Calculated properties

ordered Hf0.25Zr0.75Se0.25Te1.75 (Pm), substitutional Bi impurity at the Te site (Bi_Te) (site 5 of 7), 1-in-14 replacement by r²SCAN+D3(BJ) -> density of states within about 0.4 eV of the Fermi level 0.274 states/eV per atom